Calculated properties

| crystal | case | functional | remark | Ta 4f7/2 BE (vs. E_F, one-point calibration to experiment) [eV] |
|---|---|---|---|---|
| bare θ-TaN(0001), ending in Ta | surface Ta atom (bonded to 6 N; 2.9 Å below the surface's top heavy atom; one of 12 alike) | RPBE ΔSCF on r2SCAN+rVV10 geometries | its lab check passed, but had no case like this; its calibration, in a metal, may not carry over | 23.20 |